DFT results

With one-shot HSE06 on r2SCAN+rVV10 orbitals and geometries, we obtain for a free-standing (-111) slab of monoclinic (P21/c) Hf0.5Zr0.5O2 with 6 cation layers (Hf and Zr in alternate planes, with 2 H2O taken up on each face, doped with 2 Y for Hf and 1 O vacancy per 44 Å² cell, dopants in the second cation layer at the face with the higher vacuum level before doping) (remark: not checked against measurements) an energy to dissolve bixbyite Y2O3 in the host and precipitate monoclinic HfO2 of 0.542 eV per Y.

Calculations on a free-standing (111) film of 6 cation layers cut from monoclinic (P21/c) ZrO2 (bare, doped with 2 Y for Zr and 1 O vacancy per 49 Å² cell, dopants in the outermost cation layer) with r2SCAN+rVV10 (remark: not checked against measurements) yield an energy to dissolve bixbyite Y2O3 in the host and precipitate monoclinic ZrO2 of -0.212 eV per Y and a vacuum-level step change ΔΔE_vac (doped minus undoped, dopant side minus opposite side) of -0.27 eV.